Formula  Symmetry  System  Method  Remark  Result
Si dangling bond with three C neighbors and an added Cl atom near the polar 4H-SiC/SiO2 interface  -  0.8 Å into the 4H-SiC from its (0001) silicon-face interface with SiO2 (interface 1)  HISS  one site in one model; shallow levels aren't counted; a lower structure may be missing  most stable charge state from the VBM to the CBM of 4H-SiC 0.00 e
RhBi2  P-1  r2SCAN structure, axes a < b < c  r2SCAN with spin–orbit coupling + Boltzmann transport with a constant mean free path  the same calculation in r2SCAN missed its lab check; without dispersion, so weakly bound layers or chains may lie too far apart  nH(295 K) from the magnitude of the mean Hall coefficient 0.142 ×10²² cm⁻³; Hall-effect mobility at 295 K per nm of carrier mean free path 4.45 cm² V⁻¹ s⁻¹
MoOBr2* → MoOBr* + Br* on Mo(110)  -  -  RPBE//rev-vdW-DF2  this method puts whole depositions too far uphill  energy change of the surface reaction, each species adsorbed on its own -0.89 eV
titanium disilicide (TiSi2)  Fddd, #70  O diffusing interstitially, at the highest-energy saddle point for 3D diffusion, O coordinated by 3 Si and 1 Ti  r2SCAN  -  Bader charge on O -1.69 e; volume of the O atom's Bader basin 10.1 Å^3